DFT results

SrBaSiS4 (#14) | HSE06 hybrid DFT | calculated smallest direct gap: 4.13 eV | calculated fundamental gap including spin–orbit effects: 4.08 eV